Computed values

We ran DD-r2SCANH with spin-orbit coupling on cesium hexafluorohafnate [P3̄m1, trigonal] and found that its computed band-gap energy is 12.79 eV.